DFT results

Q: What does r2SCAN ΔSCF on r2SCAN+rVV10 geometries give for a Cl atom (bonded to H, and to Hf of the surface; donating an H bond to F) of intact adsorbed HCl on amorphous HfO$_{2}$ surface at a coverage of 6.7 F atoms per nm² (adsorbed at a surface density of 0.84 × 10¹⁴ per cm²) (remark: not checked against measurements; one small patch, and a learned potential made the glass; the surface is metastable, as it has a lower form; at best metastable, as a reacted form is lower)?
A: The Cl 2p3/2 core-level shift (CLS) from the line of Cl bound to H in gas-phase HCl is -0.43 eV, the Cl 2p3/2 CLS in the initial-state approximation, relative to Cl bonded to H in isolated HCl molecules is 1.23 eV and the screening contribution to the Cl 2p3/2 binding energy shift with respect to Cl bound to H in gaseous HCl is -1.66 eV.